Computed values

revPBE predicts that SiSn (#166) has a density of states within about 0.2 eV of the Fermi level of 0.218 states/eV per atom.